formula  space group  case  functional  remark  result  measured
SrCaVTaO6  Pmmm  -  PET-OMat-S (machine-learned potential)  -  highest Gamma-point phonon wavenumber of the calculated cell 815.8 cm⁻¹  -
TiRuO4  Cmmm, No. 65  -  DFT (PBE)  -  net magnetic moment μ 0.23 Bohr magnetons per atom  -
SnGe2SeTe2  Cm  (010) surface, 6.3 Å film  MACE-MPA-0 (machine-learned potential)  -  E_surf 0.31 J m-2  -
WMo3S6Se2  P3m1, No. 156  neutral missing sulfur atom (site 5 of 6), pure-element reservoirs, 36-atom supercell  PET-OMat-S+D3(BJ) (machine-learned potential)  -  E_form 3.42 eV  -
sodium carbide (NaC)  I41/acd, No. 142  (1 1 0) surface plane, 7.2 Å thick film  HSE06@PBE  -  calculated band gap 4.56 eV  -
SnS2  I-42d  (110) surface, 7.8 Å film  WC  -  calculated band gap 1.47 eV  bulk SnS2 (hexagonal, P-3m1): band gap 2.3 eV
MgZn5Se6  Pmm2, No. 25  neutral missing zinc atom (site 1 of 3), 24 atoms per supercell  revPBE+D3  doubtful: the moment doesn't fit the electron count, so bands are partly filled on this k-mesh  calculated largest energy gap near the Fermi level 1.617 eV; calculated highest occupied to lowest unoccupied eigenvalue gap 0.000 eV  -
gallium niobate (GaNbO4)  C2/m, No. 12  (0 0 1) surface plane, 12.6 Å thick film  optB88-vdW  -  calculated band gap 3.35 eV  -
LaNi2Ge2  I4/mmm  (100) surface, 8.3 Å film  DFT (PBE)  -  D(E) averaged from about 0.2 eV below to about 0.2 eV above EF 0.686 states/eV per atom  -
In4Te2SeS  Cm, No. 8  2D slab, 1 ML  PBE+D3(BJ)  -  cleavage energy 0.32 J m-2  -
tin antimonide (SnSb)  P4/mmm, No. 123  -  PET-OMat-S (machine-learned potential)  -  formation energy 0.04 eV atom⁻¹  -
Li2TaNbO6  C2, No. 5  -  DFT (PBE)  -  calculated band gap 3.81 eV  -
scheelite-type hafnium germanate (0 0 1)  -  10.6 Å thick film  DFT (PBEsol)  -  ionisation energy 7.57 eV  -
L12-ordered Fe3Pt (1 1 1)  -  4.2 Å thick film  r2SCAN meta-GGA  -  D(E) averaged from about 0.2 eV below to about 0.2 eV above EF 0.834 states/eV per atom; spin polarisation in the vicinity of the Fermi level -66.55 %; largest atomic spin magnetic moment 3.146 μB  -
HgIn2  -  (100) surface slab, around 9 angstroms thick, outermost mercury swapped out for gold  DFT (PBEsol)  -  average nearest-neighbour interatomic distance 2.948 angstrom; z_max − z_min of the atomic positions 6.814 angstrom; shortest interatomic distance between a substituted site and the remainder of the film 2.763 angstrom  -
TaNb3O8 (1 0 0)  Cmmm, No. 65  6.9 Å thick film  DFT (PBEsol)  -  E_surf 0.92 J m-2  -